First-principles data

Ti2MnIr2CuGa2 in P-4m2, Zn substituting for Ga, 1 in 8 / HSE06 / density of states within about 0.4 eV of the Fermi level 0.236 states/eV per atom
orthorhombic copper(II) metasilicate (CuSiO3) in No. 51 / LDA+U (remark: not the ground state) / largest spin moment on one atom 0.677 μB
trigonal HgZnSeTe in No. 156, neutral missing Zn atom (v_{Zn}) (next to 3 Se and 1 Te), 32-atom supercell, referenced to the pure elements / r²SCAN+SOC / formation energy 2.20 eV
monoclinic Sc6GeS5 in No. 12, (0 1 0) face, 16.5 Å slab / SevenNet-0 (machine-learned potential) / surface energy 0.95 J/m²